DFT results

Hf2Ir2Co2InGa (P-4m2, #115)
functional: PBEsol
formation energy: -0.57 eV atom⁻¹